Computed values

Compound; Space group; Functional; N(EF) with SOC [per eV per atom]
rhombohedral Al2IrSr; No. 160; r2SCAN meta-GGA; 0.39